Simulation summary

Q: What does WC+SOC give for WCu (P4/mmm, tetragonal)?
A: The electronic density of states near the Fermi level (within about 0.2 eV) is 0.808 states/eV per atom and the avg. Fermi velocity vF is 4.752 10⁵ m/s.

Task: estimate the PW91 result for ScBN2 (P4/mmm, tetragonal) (remark: doubtful).
Answer: electronic density of states near the Fermi level (within about 0.2 eV) 0.173 states/eV per atom

Task: estimate the r²SCAN result for beta′-CdAg.
Answer: electronic density of states near the Fermi level (within about 0.2 eV) 0.244 states/eV per atom

Q: What does rev-vdW-DF2 give for PbGe (R-3m, rhombohedral)?
A: The electronic density of states near the Fermi level (within about 0.2 eV) is 0.463 states/eV per atom and the avg. Fermi velocity vF is 9.665 10⁵ m/s.

Q: What does GGA-PBEsol give for ZrMoS5 (I4mm, tetragonal)?
A: The electronic density of states near the Fermi level (within about 0.2 eV) is 0.516 states/eV per atom.

Q: What does PW91 give for HfZr3 (P6_3/mmc, hexagonal) (biaxial ε∥ = +1.6%, (0001) plane)?
A: The electronic density of states near the Fermi level (within about 0.2 eV) is 0.911 states/eV per atom.

Task: estimate the GGA-PBEsol result for K2Sn2CS (P3m1, trigonal).
Answer: electronic density of states near the Fermi level (within about 0.2 eV) 0.726 states/eV per atom

Task: estimate the GGA-PBEsol result for IrRu3 (Cmmm) (at 4 GPa).
Answer: electronic density of states near the Fermi level (within about 0.2 eV) 1.481 states/eV per atom, avg. Fermi velocity vF 4.162 10⁵ m/s, DOS spin polarization near EF -4.06 % and largest on-site spin moment 0.559 μB

Task: estimate the GGA-PBE result for PdNi2 (Immm, orthorhombic) (+1.5% strain along [001], no Poisson relaxation).
Answer: electronic density of states near the Fermi level (within about 0.2 eV) 1.721 states/eV per atom, avg. Fermi velocity vF 2.292 10⁵ m/s, DOS spin polarization near EF -82.55 %, largest on-site spin moment 0.814 μB and strain energy 1.847 meV atom⁻¹

Task: estimate the r²SCAN result for ErCd (Pm-3m, cubic).
Answer: electronic density of states near the Fermi level (within about 0.2 eV) 1.807 states/eV per atom, avg. Fermi velocity vF 1.983 10⁵ m/s, DOS spin polarization near EF -63.80 % and largest on-site spin moment 2.725 μB

Q: What does GGA-PBEsol give for NbWGeSi3 (Cm, monoclinic) (pressurized to 2 GPa)?
A: The electronic density of states near the Fermi level (within about 0.2 eV) is 0.257 states/eV per atom.

Q: What does GGA-PBE give for Co4HfZrSi4 (C2/m) (+1.5% biaxial strain in the (100) plane)?
A: The electronic density of states near the Fermi level (within about 0.2 eV) is 0.618 states/eV per atom, the strain energy is 6.275 meV atom⁻¹ and the half-trace of the in-plane stress tensor (compression negative) is 4.546 GPa.

Q: What does DFT-LDA give for TiNbAlC (P-6m2, hexagonal) (biaxial ε∥ = +0.8%, (0001) plane)?
A: The electronic density of states near the Fermi level (within about 0.2 eV) is 0.346 states/eV per atom, the strain energy is 2.003 meV atom⁻¹ and the half-trace of the in-plane stress tensor (compression negative) is 2.875 GPa.

Q: What does r²SCAN give for TiTaSi4 (Amm2, orthorhombic)?
A: The electronic density of states near the Fermi level (within about 0.2 eV) is 0.379 states/eV per atom.

Task: estimate the r2SCAN+rVV10 result for Ga4S3Te3 (C2/m, monoclinic) (keeping the Sb4S3Te3 lattice).
Answer: electronic density of states near the Fermi level (within about 0.2 eV) 0.325 states/eV per atom

Q: What does GGA-PBEsol give for CuLaScO4 (I4mm)?
A: The electronic density of states near the Fermi level (within about 0.2 eV) is 0.175 states/eV per atom.

Q: What does GGA-PBE give for zinc-blende gallium bismuthide (remark: doubtful)?
A: The electronic density of states near the Fermi level (within about 0.2 eV) is 0.106 states/eV per atom.

Task: estimate the GGA-PBEsol result for RuPt (P-6m2, hexagonal) (biaxial ε∥ = -3%, (11-20) plane).
Answer: electronic density of states near the Fermi level (within about 0.2 eV) 1.246 states/eV per atom, avg. Fermi velocity vF 3.796 10⁵ m/s, strain energy 35.68 meV atom⁻¹ and half-trace of the in-plane stress tensor (compression negative) -12.32 GPa

Task: estimate the WC result for Cu3Ni (I4/mmm, tetragonal).
Answer: electronic density of states near the Fermi level (within about 0.2 eV) 0.470 states/eV per atom and avg. Fermi velocity vF 5.483 10⁵ m/s

Task: estimate the DFT-LDA result for Nb4SiCN2 (C2/m, monoclinic) (biaxial ε∥ = +1.5%, (001) plane).
Answer: electronic density of states near the Fermi level (within about 0.2 eV) 0.370 states/eV per atom, strain energy 7.053 meV atom⁻¹ and half-trace of the in-plane stress tensor (compression negative) 5.676 GPa

Q: What does GGA-PBEsol give for PdSnSb2 (R3m, rhombohedral) (+0.75% [11-20]/[1-100] shear strain)?
A: The electronic density of states near the Fermi level (within about 0.2 eV) is 0.405 states/eV per atom, the avg. Fermi velocity vF is 7.088 10⁵ m/s, the strain energy is 0.046 meV atom⁻¹ and the tangential stress is 0.067 GPa.

Task: estimate the r²SCAN result for PtNiAl4 (I422).
Answer: electronic density of states near the Fermi level (within about 0.2 eV) 0.364 states/eV per atom

Q: What does RPBE+D3 give for AuInSe2 (P3m1, trigonal)?
A: The electronic density of states near the Fermi level (within about 0.2 eV) is 0.183 states/eV per atom and the avg. Fermi velocity vF is 3.803 10⁵ m/s.

Q: What does RPBE give for Ni3Cu3Sn2 (Pmm2, orthorhombic) (uniaxial strain ∥ [001]: +1.2%)?
A: The electronic density of states near the Fermi level (within about 0.2 eV) is 0.570 states/eV per atom.

Task: estimate the SCAN result for Ce2SbO2 (I4/mmm).
Answer: electronic density of states near the Fermi level (within about 0.2 eV) 1.044 states/eV per atom, DOS spin polarization near EF 83.57 % and largest on-site spin moment 0.606 μB

Q: What does AM05 give for Sc3Ge2Cl (P-3m1, trigonal)?
A: The electronic density of states near the Fermi level (within about 0.2 eV) is 0.310 states/eV per atom.

Task: estimate the GGA-PBEsol result for V2O2Te (I4_1md, tetragonal).
Answer: electronic density of states near the Fermi level (within about 0.2 eV) 0.868 states/eV per atom, DOS spin polarization near EF 70.62 % and largest on-site spin moment 1.353 μB

Q: What does PW91 give for Fe6CoPt (Amm2, orthorhombic)?
A: The electronic density of states near the Fermi level (within about 0.2 eV) is 0.631 states/eV per atom, the DOS spin polarization near EF is -41.42 % and the largest on-site spin moment is 2.740 μB.

Q: What does RPBE give for La2MoN2O2 (P-6m2)?
A: The electronic density of states near the Fermi level (within about 0.2 eV) is 0.211 states/eV per atom.

Q: What does r²SCAN give for WReTe4 (P-6m2, hexagonal) (pressurized to 3 GPa)?
A: The electronic density of states near the Fermi level (within about 0.2 eV) is 0.584 states/eV per atom.

Q: What does GGA-PBEsol give for a 2D sheet of Hf2TiSe6 (uniaxial strain εyy = +2%, y in-plane and ⊥ shortest lattice vector) (remark: doubtful)?
A: The electronic density of states near the Fermi level (within about 0.2 eV) is 0.103 states/eV per atom.

Task: estimate the GGA-PBEsol result for CoPdSbAs (Pmm2, orthorhombic) (remark: doubtful: two programs disagree under PBEsol).
Answer: electronic density of states near the Fermi level (within about 0.2 eV) 0.589 states/eV per atom